Calculated properties

* gaseous HfCl3(OEt), name: trichloro(ethoxo)hafnium: binary-encounter-Bethe (BEB) theory on Hartree-Fock orbitals with an ωB97M-V threshold (remark: not checked against measurements; Hartree-Fock's electronic state may differ from DFT's) total electron-impact ionization cross section at 12 eV 0.275 Å², total electron-impact ionization cross section at 15 eV 1.99 Å², total electron-impact ionization cross section at 20 eV 6.53 Å², total electron-impact ionization cross section at 30 eV 12.8 Å², total electron-impact ionization cross section at 50 eV 18.0 Å², total electron-impact ionization cross section at 70 eV 19.2 Å²
* gaseous LaCl3(NCMe), name: (acetonitrile)trichlorolanthanum: binary-encounter-Bethe (BEB) theory on Hartree-Fock orbitals with an ωB97M-V threshold (remark: not checked against measurements; Hartree-Fock's electronic state may differ from DFT's) total electron-impact ionization cross section at 12 eV 0.761 Å², total electron-impact ionization cross section at 15 eV 3.82 Å², total electron-impact ionization cross section at 20 eV 8.48 Å², total electron-impact ionization cross section at 30 eV 14.6 Å², total electron-impact ionization cross section at 50 eV 19.7 Å², total electron-impact ionization cross section at 70 eV 20.6 Å²
* gaseous SiMe(OMe)3, name: trimethoxy(methyl)silane: binary-encounter-Bethe (BEB) theory on Hartree-Fock orbitals with an ωB97M-V threshold (remark: not checked against measurements) total electron-impact ionization cross section at 12 eV 0.169 Å², total electron-impact ionization cross section at 15 eV 1.22 Å², total electron-impact ionization cross section at 20 eV 4.58 Å², total electron-impact ionization cross section at 30 eV 10.5 Å², total electron-impact ionization cross section at 50 eV 16.0 Å², total electron-impact ionization cross section at 70 eV 17.6 Å²
* gaseous GeH2MeCl, name: chloro(methyl)germane: binary-encounter-Bethe (BEB) theory on Hartree-Fock orbitals with an ωB97M-V threshold (remark: not checked against measurements) total electron-impact ionization cross section at 12 eV 0.164 Å², total electron-impact ionization cross section at 15 eV 1.25 Å², total electron-impact ionization cross section at 20 eV 3.74 Å², total electron-impact ionization cross section at 30 eV 7.16 Å², total electron-impact ionization cross section at 50 eV 9.71 Å², total electron-impact ionization cross section at 70 eV 10.1 Å²
* gaseous ZnF(OH), name: fluoro(hydroxo)zinc: binary-encounter-Bethe (BEB) theory on Hartree-Fock orbitals with an ωB97M-V threshold (remark: not checked against measurements) total electron-impact ionization cross section at 12 eV 0.0192 Å², total electron-impact ionization cross section at 15 eV 0.257 Å², total electron-impact ionization cross section at 20 eV 1.09 Å², total electron-impact ionization cross section at 30 eV 2.64 Å², total electron-impact ionization cross section at 50 eV 4.34 Å², total electron-impact ionization cross section at 70 eV 5.07 Å²
* gaseous SbO2(OH), name: hydroxodioxoantimony: binary-encounter-Bethe (BEB) theory on Hartree-Fock orbitals with an ωB97M-V threshold (remark: not checked against measurements) total electron-impact ionization cross section at 12 eV 0.0434 Å², total electron-impact ionization cross section at 15 eV 0.462 Å², total electron-impact ionization cross section at 20 eV 1.93 Å², total electron-impact ionization cross section at 30 eV 4.38 Å², total electron-impact ionization cross section at 50 eV 6.72 Å², total electron-impact ionization cross section at 70 eV 7.51 Å²
* gaseous RuF2(CO)2, name: dicarbonyldifluororuthenium: binary-encounter-Bethe (BEB) theory on Hartree-Fock orbitals with an ωB97M-V threshold (remark: not checked against measurements; Hartree-Fock's electronic state may differ from DFT's; a ground state's spin is unsure) total electron-impact ionization cross section at 12 eV 0.135 Å², total electron-impact ionization cross section at 15 eV 0.498 Å², total electron-impact ionization cross section at 20 eV 1.84 Å², total electron-impact ionization cross section at 30 eV 5.26 Å², total electron-impact ionization cross section at 50 eV 8.88 Å², total electron-impact ionization cross section at 70 eV 10.3 Å²
* gaseous TaCl4(NHMe), name: tetrachloro(methylamido)tantalum: binary-encounter-Bethe (BEB) theory on Hartree-Fock orbitals with an ωB97M-V threshold (remark: not checked against measurements; Hartree-Fock's electronic state may differ from DFT's) total electron-impact ionization cross section at 12 eV 0.232 Å², total electron-impact ionization cross section at 15 eV 1.95 Å², total electron-impact ionization cross section at 20 eV 6.81 Å², total electron-impact ionization cross section at 30 eV 13.5 Å², total electron-impact ionization cross section at 50 eV 19.1 Å², total electron-impact ionization cross section at 70 eV 20.3 Å²
* gaseous SiMe(OH)3, name: trihydroxy(methyl)silane: binary-encounter-Bethe (BEB) theory on Hartree-Fock orbitals with an ωB97M-V threshold (remark: not checked against measurements) total electron-impact ionization cross section at 12 eV 0.0700 Å², total electron-impact ionization cross section at 15 eV 0.474 Å², total electron-impact ionization cross section at 20 eV 2.41 Å², total electron-impact ionization cross section at 30 eV 5.82 Å², total electron-impact ionization cross section at 50 eV 9.07 Å², total electron-impact ionization cross section at 70 eV 10.1 Å²
* gaseous SnH3Cl, name: chlorotrihydridotin: binary-encounter-Bethe (BEB) theory on Hartree-Fock orbitals with an ωB97M-V threshold (remark: not checked against measurements) total electron-impact ionization cross section at 12 eV 0.236 Å², total electron-impact ionization cross section at 15 eV 1.45 Å², total electron-impact ionization cross section at 20 eV 3.71 Å², total electron-impact ionization cross section at 30 eV 6.52 Å², total electron-impact ionization cross section at 50 eV 8.32 Å², total electron-impact ionization cross section at 70 eV 8.41 Å²
* gaseous GeFCl2, name: dichlorofluorogermyl radical: binary-encounter-Bethe (BEB) theory on Hartree-Fock orbitals with an ωB97M-V threshold (remark: not checked against measurements) total electron-impact ionization cross section at 12 eV 0.145 Å², total electron-impact ionization cross section at 15 eV 0.826 Å², total electron-impact ionization cross section at 20 eV 2.92 Å², total electron-impact ionization cross section at 30 eV 6.06 Å², total electron-impact ionization cross section at 50 eV 8.74 Å², total electron-impact ionization cross section at 70 eV 9.38 Å²
* gaseous Si(O)MeF, name: fluoro(methyl)oxosilicon: binary-encounter-Bethe (BEB) theory on Hartree-Fock orbitals with an ωB97M-V threshold (remark: not checked against measurements) total electron-impact ionization cross section at 12 eV 0.161 Å², total electron-impact ionization cross section at 15 eV 0.689 Å², total electron-impact ionization cross section at 20 eV 2.03 Å², total electron-impact ionization cross section at 30 eV 4.52 Å², total electron-impact ionization cross section at 50 eV 6.89 Å², total electron-impact ionization cross section at 70 eV 7.63 Å²
* gaseous AlF2I, name: difluoroiodoaluminium: binary-encounter-Bethe (BEB) theory on Hartree-Fock orbitals with an ωB97M-V threshold (remark: not checked against measurements) total electron-impact ionization cross section at 12 eV 0.407 Å², total electron-impact ionization cross section at 15 eV 1.56 Å², total electron-impact ionization cross section at 20 eV 3.35 Å², total electron-impact ionization cross section at 30 eV 6.06 Å², total electron-impact ionization cross section at 50 eV 8.14 Å², total electron-impact ionization cross section at 70 eV 8.57 Å²
* gaseous Hf(vinyl)Cl3, name: trichloro(vinyl)hafnium: binary-encounter-Bethe (BEB) theory on Hartree-Fock orbitals with an ωB97M-V threshold (remark: not checked against measurements; Hartree-Fock's electronic state may differ from DFT's) total electron-impact ionization cross section at 12 eV 0.214 Å², total electron-impact ionization cross section at 15 eV 1.81 Å², total electron-impact ionization cross section at 20 eV 6.05 Å², total electron-impact ionization cross section at 30 eV 11.6 Å², total electron-impact ionization cross section at 50 eV 16.1 Å², total electron-impact ionization cross section at 70 eV 17.0 Å²
* gaseous CoO(OH)2, name: dihydroxooxocobalt: binary-encounter-Bethe (BEB) theory on Hartree-Fock orbitals with an ωB97M-V threshold (remark: not checked against measurements; its ionization threshold is unsure; Hartree-Fock's electronic state may differ from DFT's) total electron-impact ionization cross section at 12 eV 0.0342 Å², total electron-impact ionization cross section at 15 eV 0.283 Å², total electron-impact ionization cross section at 20 eV 1.45 Å², total electron-impact ionization cross section at 30 eV 3.59 Å², total electron-impact ionization cross section at 50 eV 5.88 Å², total electron-impact ionization cross section at 70 eV 6.79 Å²
* gaseous HfF4(NMe3), name: tetrafluoro(trimethylamine)hafnium: binary-encounter-Bethe (BEB) theory on Hartree-Fock orbitals with an ωB97M-V threshold (remark: not checked against measurements; Hartree-Fock's electronic state may differ from DFT's) total electron-impact ionization cross section at 12 eV 0.105 Å², total electron-impact ionization cross section at 15 eV 0.399 Å², total electron-impact ionization cross section at 20 eV 2.67 Å², total electron-impact ionization cross section at 30 eV 7.93 Å², total electron-impact ionization cross section at 50 eV 13.3 Å², total electron-impact ionization cross section at 70 eV 15.4 Å²
* gaseous SbHCl2, name: dichlorohydridoantimony: binary-encounter-Bethe (BEB) theory on Hartree-Fock orbitals with an ωB97M-V threshold (remark: not checked against measurements) total electron-impact ionization cross section at 12 eV 0.325 Å², total electron-impact ionization cross section at 15 eV 1.68 Å², total electron-impact ionization cross section at 20 eV 4.50 Å², total electron-impact ionization cross section at 30 eV 8.02 Å², total electron-impact ionization cross section at 50 eV 10.5 Å², total electron-impact ionization cross section at 70 eV 10.8 Å²
* gaseous BMe2Cl, name: chlorodimethylborane: binary-encounter-Bethe (BEB) theory on Hartree-Fock orbitals with an ωB97M-V threshold (remark: not checked against measurements) total electron-impact ionization cross section at 12 eV 0.153 Å², total electron-impact ionization cross section at 15 eV 0.950 Å², total electron-impact ionization cross section at 20 eV 3.46 Å², total electron-impact ionization cross section at 30 eV 7.07 Å², total electron-impact ionization cross section at 50 eV 10.1 Å², total electron-impact ionization cross section at 70 eV 10.7 Å²
* gaseous ReF5, name: rhenium pentafluoride: binary-encounter-Bethe (BEB) theory on Hartree-Fock orbitals with an ωB97M-V threshold (remark: not checked against measurements; Hartree-Fock's electronic state may differ from DFT's) total electron-impact ionization cross section at 12 eV 0.0647 Å², total electron-impact ionization cross section at 15 eV 0.242 Å², total electron-impact ionization cross section at 20 eV 0.734 Å², total electron-impact ionization cross section at 30 eV 3.15 Å², total electron-impact ionization cross section at 50 eV 6.06 Å², total electron-impact ionization cross section at 70 eV 7.42 Å²
* gaseous PdF2, name: palladium difluoride: binary-encounter-Bethe (BEB) theory on Hartree-Fock orbitals with an ωB97M-V threshold (remark: not checked against measurements; Hartree-Fock's electronic state may differ from DFT's; a ground state's spin is unsure) total electron-impact ionization cross section at 12 eV 0.00342 Å², total electron-impact ionization cross section at 15 eV 0.0939 Å², total electron-impact ionization cross section at 20 eV 0.942 Å², total electron-impact ionization cross section at 30 eV 2.86 Å², total electron-impact ionization cross section at 50 eV 4.86 Å², total electron-impact ionization cross section at 70 eV 5.69 Å²
* gaseous Si(SiH3)Cl3, name: trichloro(silyl)silane: binary-encounter-Bethe (BEB) theory on Hartree-Fock orbitals with an ωB97M-V threshold (remark: not checked against measurements) total electron-impact ionization cross section at 12 eV 0.207 Å², total electron-impact ionization cross section at 15 eV 1.58 Å², total electron-impact ionization cross section at 20 eV 5.53 Å², total electron-impact ionization cross section at 30 eV 10.9 Å², total electron-impact ionization cross section at 50 eV 15.0 Å², total electron-impact ionization cross section at 70 eV 15.6 Å²
* gaseous [GaH3]2, name: gallium trihydride dimer: binary-encounter-Bethe (BEB) theory on Hartree-Fock orbitals with an ωB97M-V threshold (remark: not checked against measurements) total electron-impact ionization cross section at 12 eV 0.107 Å², total electron-impact ionization cross section at 15 eV 1.23 Å², total electron-impact ionization cross section at 20 eV 3.23 Å², total electron-impact ionization cross section at 30 eV 5.83 Å², total electron-impact ionization cross section at 50 eV 7.75 Å², total electron-impact ionization cross section at 70 eV 8.09 Å²
* gaseous FeCl2, name: iron dichloride: binary-encounter-Bethe (BEB) theory on Hartree-Fock orbitals with an ωB97M-V threshold (remark: not checked against measurements; Hartree-Fock's electronic state may differ from DFT's) total electron-impact ionization cross section at 12 eV 0.171 Å², total electron-impact ionization cross section at 15 eV 1.38 Å², total electron-impact ionization cross section at 20 eV 3.71 Å², total electron-impact ionization cross section at 30 eV 6.65 Å², total electron-impact ionization cross section at 50 eV 8.98 Å², total electron-impact ionization cross section at 70 eV 9.41 Å²
* gaseous SO2Cl, name: chlorodioxosulfur: binary-encounter-Bethe (BEB) theory on Hartree-Fock orbitals with an ωB97M-V threshold (remark: not checked against measurements) total electron-impact ionization cross section at 12 eV 0.0398 Å², total electron-impact ionization cross section at 15 eV 0.336 Å², total electron-impact ionization cross section at 20 eV 1.64 Å², total electron-impact ionization cross section at 30 eV 4.13 Å², total electron-impact ionization cross section at 50 eV 6.58 Å², total electron-impact ionization cross section at 70 eV 7.39 Å²
* gaseous PH2(OMe), name: methoxyphosphine: binary-encounter-Bethe (BEB) theory on Hartree-Fock orbitals with an ωB97M-V threshold (remark: not checked against measurements) total electron-impact ionization cross section at 12 eV 0.343 Å², total electron-impact ionization cross section at 15 eV 1.11 Å², total electron-impact ionization cross section at 20 eV 2.77 Å², total electron-impact ionization cross section at 30 eV 5.41 Å², total electron-impact ionization cross section at 50 eV 7.63 Å², total electron-impact ionization cross section at 70 eV 8.13 Å²
* gaseous SnCl4(OMe2), name: tetrachloro(dimethyl ether)tin: binary-encounter-Bethe (BEB) theory on Hartree-Fock orbitals with an ωB97M-V threshold (remark: not checked against measurements) total electron-impact ionization cross section at 12 eV 0.218 Å², total electron-impact ionization cross section at 15 eV 2.14 Å², total electron-impact ionization cross section at 20 eV 7.19 Å², total electron-impact ionization cross section at 30 eV 14.5 Å², total electron-impact ionization cross section at 50 eV 20.6 Å², total electron-impact ionization cross section at 70 eV 21.9 Å²
* gaseous GeS2, name: germanium disulfide: binary-encounter-Bethe (BEB) theory on Hartree-Fock orbitals with an ωB97M-V threshold (remark: not checked against measurements) total electron-impact ionization cross section at 12 eV 0.709 Å², total electron-impact ionization cross section at 15 eV 2.62 Å², total electron-impact ionization cross section at 20 eV 5.33 Å², total electron-impact ionization cross section at 30 eV 8.43 Å², total electron-impact ionization cross section at 50 eV 10.3 Å², total electron-impact ionization cross section at 70 eV 10.3 Å²
* gaseous GaCl3(AsH3), name: (arsine)trichlorogallium: binary-encounter-Bethe (BEB) theory on Hartree-Fock orbitals with an ωB97M-V threshold (remark: not checked against measurements) total electron-impact ionization cross section at 12 eV 0.148 Å², total electron-impact ionization cross section at 15 eV 2.02 Å², total electron-impact ionization cross section at 20 eV 6.13 Å², total electron-impact ionization cross section at 30 eV 11.5 Å², total electron-impact ionization cross section at 50 eV 15.6 Å², total electron-impact ionization cross section at 70 eV 16.3 Å²
* gaseous SiMe3F, name: fluorotrimethylsilane: binary-encounter-Bethe (BEB) theory on Hartree-Fock orbitals with an ωB97M-V threshold (remark: not checked against measurements) total electron-impact ionization cross section at 12 eV 0.256 Å², total electron-impact ionization cross section at 15 eV 0.968 Å², total electron-impact ionization cross section at 20 eV 3.65 Å², total electron-impact ionization cross section at 30 eV 7.84 Å², total electron-impact ionization cross section at 50 eV 11.5 Å², total electron-impact ionization cross section at 70 eV 12.3 Å²
* gaseous MoOBr4, name: tetrabromooxomolybdenum: binary-encounter-Bethe (BEB) theory on Hartree-Fock orbitals with an ωB97M-V threshold (remark: not checked against measurements; Hartree-Fock's electronic state may differ from DFT's) total electron-impact ionization cross section at 12 eV 0.534 Å², total electron-impact ionization cross section at 15 eV 3.12 Å², total electron-impact ionization cross section at 20 eV 8.06 Å², total electron-impact ionization cross section at 30 eV 14.3 Å², total electron-impact ionization cross section at 50 eV 18.9 Å², total electron-impact ionization cross section at 70 eV 19.6 Å²
* gaseous GeCl2, name: germanium dichloride: binary-encounter-Bethe (BEB) theory on Hartree-Fock orbitals with an ωB97M-V threshold (remark: not checked against measurements) total electron-impact ionization cross section at 12 eV 0.244 Å², total electron-impact ionization cross section at 15 eV 1.49 Å², total electron-impact ionization cross section at 20 eV 3.97 Å², total electron-impact ionization cross section at 30 eV 7.08 Å², total electron-impact ionization cross section at 50 eV 9.32 Å², total electron-impact ionization cross section at 70 eV 9.57 Å²
* gaseous HfCl(OH)3, name: chlorotrihydroxohafnium: binary-encounter-Bethe (BEB) theory on Hartree-Fock orbitals with an ωB97M-V threshold (remark: not checked against measurements; Hartree-Fock's electronic state may differ from DFT's) total electron-impact ionization cross section at 12 eV 0.196 Å², total electron-impact ionization cross section at 15 eV 1.26 Å², total electron-impact ionization cross section at 20 eV 3.84 Å², total electron-impact ionization cross section at 30 eV 7.62 Å², total electron-impact ionization cross section at 50 eV 10.9 Å², total electron-impact ionization cross section at 70 eV 12.0 Å²